Computed values

formula & space group & theory & result \\
\hline
C$_{13}$H$_{10}$O$_{4}$S$_{2}$ & No. 11 & r²SCAN+rVV10 shifted to the HSE06 gap & calculated optical absorption onset relative to E$_{g}$ 0.00 eV; lowest photon energy with direct absorption coefficient α$_{dir}$ ≥ 10 μm⁻¹ 3.15 eV; optical absorption coefficient for vertical transitions at a wavelength of 589 nm 0.00 per μm; photovoltaic efficiency limit of a 0.5 μm film from direct optical transitions 3.9 % \\
Tl4HgU3O12 & Im-3m & r²SCAN & m$_{e}$* (DOS) 7.0 m0; effective conduction band density of states (300 K) 4.6e+20 per cm³; splitting between the lowest and second-lowest conduction bands 0.00 eV; hole effective mass m$_{h}$* 1.0 m0; density-of-states mass m$_{d}$* for holes 2.3 m0; VB effective density of states at room temperature 8.6e+19 per cm³ \\
C$_{4}$H$_{5}$FO$_{2}$ & No. 14 & r²SCAN+rVV10 & ΔH$_{f}$ -0.62 eV/atom \\
BaCuSi4O10 & P4/ncc & r²SCAN shifted to the HSE06 gap & lowest photon energy with direct absorption coefficient α$_{dir}$ ≥ 1 μm⁻¹ 5.36 eV; calculated optical absorption onset relative to E$_{g}$ 0.68 eV; lowest photon energy with direct absorption coefficient α$_{dir}$ ≥ 10 μm⁻¹ 6.28 eV; optical absorption coefficient for vertical transitions at a wavelength of 589 nm 0.00 per μm; photovoltaic efficiency limit of a 0.5 μm film from direct optical transitions 0.0 % \\
Rb3YF6 & I4/mmm & r²SCAN & m$_{e}$* (DOS) 0.59 m0; effective conduction band density of states (300 K) 1.1e+19 per cm³; splitting between the lowest and second-lowest conduction bands 2.41 eV; hole effective mass m$_{h}$* 1.9 m0; density-of-states mass m$_{d}$* for holes 19 m0; VB effective density of states at room temperature 2e+21 per cm³ \\
Pd$_{12}$Ag$_{5}$Au & No. 12 & r²SCAN & electron occupation of the 4d subshell per palladium atom 9.4; centroid of the occupied Pd 4d PDOS (E$_{F}$ = 0) -2.05 eV; electron occupation of the 4d subshell per silver atom 9.8; centroid of the occupied Ag 4d PDOS (E$_{F}$ = 0) -4.12 eV; electron occupation of the 5d subshell per gold atom 9.7; centroid of the occupied Au 5d PDOS (E$_{F}$ = 0) -3.95 eV \\
CrAm$_{3}$N$_{5}$ & No. 140 & r²SCAN & calculated VBM-to-CBM gap of the insulating spin channel 2.12 eV \\
C$_{12}$H$_{8}$CdN$_{2}$O$_{4}$S & No. 113 & r²SCAN+rVV10 & m$_{e}$* (DOS) 13 m0; effective conduction band density of states (300 K) 1.2e+21 per cm³; splitting between the lowest and second-lowest conduction bands 0.00 eV; hole effective mass m$_{h}$* 2.0 m0; density-of-states mass m$_{d}$* for holes 3.9 m0; VB effective density of states at room temperature 1.9e+20 per cm³ \\